Crystal	System	Functional	Remark	Result
hydroxylated α-Al2O3(0001) with 5.1 terminal and 5.1 bridging OH per nm²	reaction O-H* + MgCp2 → O-Mg(C5H5)* + CpH (first ligand exchange), 1.37 nm² cell	r2SCAN+rVV10	this method missed its lab check on barriers; other bonds change too; the path ends above the lowest product, and the step's own rise may be far lower	overall activation energy (maximum energy increase from any state to any later state, including desorption) 0.83 eV
InF3(01-12)	ligand transfer F* + HBr → Br* + HF, which hands Br to a top In atom (originally bonded to 6 F), 1.17 nm² cell	HSE06-D3(BJ)//r2SCAN+rVV10	r2SCAN+rVV10 missed its lab check on barriers; a more strongly bound state lies off this path	overall energy barrier, desorption included (largest energy rise from any state to any later state) 0.52 eV
outward diffusion of H at the Ru(10-10) surface	the most weakly bound atom of an adsorbed layer of 14.4 H atoms/nm² (10 per cell), with the others left on the surface, from its most stable site up to 2.15 Å deep to that on the surface	BEEF-vdW on rescaled rev-vdW-DF2 geometries	not checked against measurements; the saddle leads to a state with another adatom moved	ZPE-uncorrected overall barrier 0.36 eV
α-cristobalite SiO2(101) at a hydroxyl coverage of 4.9 nm⁻² (one OH per silanol Si)	reaction O-In(acac)2* + H2O → O-In(OH)(acac)* + Hacac (co-reactant's ligand exchange; following O-H* + In(acac)3 → O-In(acac)2* + Hacac; the grafted In is bonded to one O and one OH of the surface), 1.63 nm² cell	r2SCAN+rVV10	this method missed its lab check on barriers; a higher saddle may lie on the way; a lower path may exist; the path ends above the lowest product, and the step's own rise may be far lower	overall activation energy (maximum energy increase from any state to any later state, including desorption) 2.46 eV
inward diffusion of H at the ferromagnetic Co(0001) surface	the most weakly bound atom of an adsorbed layer of 10.5 H atoms/nm² (5 per cell), with the others left on the surface, from its most stable site on the surface to that up to 2.15 Å deep	RPBE on rescaled rev-vdW-DF2 geometries	not checked against measurements	ZPE-uncorrected overall barrier 0.74 eV
ZnF2(110)	ligand transfer F* + NbCl5 → Cl* + NbFCl4, which hands Cl to a top Zn atom (originally bonded to 5 F), 1.65 nm² cell	r2SCAN+rVV10	this method missed its lab check on barriers; a higher saddle may lie on the way; a lower path may exist; a more strongly bound state lies off this path; the product has a lower form; the saddle may be that of another motion	overall energy barrier, desorption included (largest energy rise from any state to any later state) 1.85 eV
OH-covered wurtzite ZnO(0001) with 5.6 bridging OH groups per nm²	reaction OH* + tBuOH → OtBu* + H2O (surface group's replacement), 1.08 nm² cell	RPBE//r2SCAN+rVV10	not checked against measurements; no saddle was found; the barrier from the intact adsorbed state is unknown; the polar slab has an unscreened field; the product isn't quite the equation's	overall activation energy, largest rise from any state to a later one, with desorption included 0.71 eV
fluorine-terminated m-ZrO2(-111) with a F surface density of 18.0 nm⁻²	ligand transfer F* + AlH(CH3)2 → H* + AlF(CH3)2, which hands H to a top Zr atom (originally bonded to 5 F and 3 O), 1.33 nm² cell	RPBE//r2SCAN+rVV10	r2SCAN+rVV10 missed its lab check on barriers; a higher saddle may lie on the way; a lower path may exist; the product has a lower form; the saddle may be that of another motion; the starting site has a lower form; the surface is metastable, as it has a lower form	overall energy barrier, desorption included (largest energy rise from any state to any later state) 0.80 eV
in-diffusion of O at Mo/Si-terminated tetragonal MoSi2(110)	1.9 O atoms/nm², from its most stable site on the surface to that up to 2.15 Å deep	BEEF-vdW on rescaled rev-vdW-DF2 geometries	not checked against measurements	ZPE-uncorrected overall barrier 2.34 eV
Ge(111) with a full layer of H, one on each top Ge atom	etch step (*Ge)SiCl3 + H(g) → *Ge• + SiHCl3(g) (H• breaking the last Si-Ge back bond, from the Si side), 1.25 nm² cell	HSE06-D3(BJ)//r2SCAN+rVV10 with a CCSD(T) cluster correction	this method missed its lab check on barriers; no saddle was found; semilocal DFT tends to lower or remove radicals' barriers	overall energy barrier, desorption included (largest energy rise from any state to any later state) 0.42 eV
(100) surface of HfF4	ligand transfer F* + BF2Cl → Cl* + BF3, which hands Cl to a top Hf atom (originally bonded to 6 F), 1.52 nm² cell	RPBE//r2SCAN+rVV10	r2SCAN+rVV10 missed its lab check on barriers; a more strongly bound state lies off this path	overall energy barrier, desorption included (largest energy rise from any state to any later state) 0.67 eV
(100) surface of β-ZrF4 with one ZrF4 unit added	ligand transfer F* + SiCl4 → Cl* + SiFCl3, which hands Cl to the added Zr atom (originally bonded to 6 F; already with 2 Cl in place of as many F), 1.54 nm² cell	rev-vdW-DF2//r2SCAN+rVV10	r2SCAN+rVV10 missed its lab check on barriers; the product has a lower form	overall energy barrier, desorption included (largest energy rise from any state to any later state) 0.82 eV
outward diffusion of O at the Pd(111) surface	the most weakly bound atom of an adsorbed layer of 5.0 O atoms/nm² (3 per cell), with the others left on the surface, from its most stable site up to 2.15 Å deep to that on the surface	rev-vdW-DF2	not checked against measurements	ZPE-uncorrected overall barrier 0.15 eV; change in the energy barrier on including zero-point energy -0.02 eV; pre-exponential factor at 300 °C 7.4e+12 s⁻¹
inward diffusion of F at the Si/Ti-terminated TiSi(210) surface	axes b < c < a, the most weakly bound atom of an adsorbed layer of 10.3 F atoms/nm² (10 per cell), with the others left on the surface, from its most stable site on the surface to that up to 2.15 Å deep	rev-vdW-DF2	not checked against measurements; metastable, as a structure with a displaced host atom lies lower	ZPE-uncorrected overall barrier 2.38 eV; change in the energy barrier on including zero-point energy -0.01 eV; pre-exponential factor at 300 °C 3.6e+12 s⁻¹
α-AlF3(01-12), 5c site	ligand transfer F* + Ga(NMe2)3 → NMe2* + GaF(NMe2)2, which hands NMe2 to a top Al atom (originally bonded to 5 F), 1.92 nm² cell	r2SCAN+rVV10	this method missed its lab check on barriers; a higher saddle may lie on the way; a lower path may exist; other bonds change too; the saddle may be that of another motion	overall energy barrier, desorption included (largest energy rise from any state to any later state) 4.17 eV
outward diffusion of Cl at the Si/Ti-terminated Ti5Si3(0001) surface	2.1 Cl atoms/nm², from its most stable site up to 2.15 Å deep to that on the surface	RPBE on rescaled rev-vdW-DF2 geometries	not checked against measurements; run without spin, though it may be magnetic	ZPE-uncorrected overall barrier 1.48 eV
a-InGaZnO4 with 6.9 OH/nm²	reaction O-H* + O-SiH2(NEt2)* → (O)2SiH2* + HNEt2 (later ligand exchange; following O-H* + SiH2(NEt2)2 → O-SiH2(NEt2)* + HNEt2; the grafted Si is bonded to one O of the surface), 1.16 nm² cell	rev-vdW-DF2//r2SCAN+rVV10	r2SCAN+rVV10 missed its lab check on barriers; may be largely strain; one patch of a glass that a learned potential made; the path ends above the lowest product, and the step's own rise may be far lower	overall activation energy, largest rise from any state to a later one, with desorption included 1.49 eV
outward H diffusion at Ti(0001)	1.9 H atoms/nm², from its most stable site 2.15 to 4.3 Å deep to that up to 2.15 Å deep	RPBE on rescaled rev-vdW-DF2 geometries	the same calculation in rev-vdW-DF2 missed its lab check; magnetic, but relaxed without spin	ZPE-uncorrected overall barrier 0.50 eV
chlorine-terminated Si(001)-2×1 surface	reaction P(SiH3)3(g) + Cl* → P(SiH3)2* + SiH3Cl(g) (exchange with a surface group; the two bonds swap partners) at a surface Si atom, 2.36 nm² cell	rev-vdW-DF2//r2SCAN+rVV10	not checked against measurements; includes a rearrangement after desorption	overall activation energy (maximum energy increase from any state to any later state, including desorption) 1.18 eV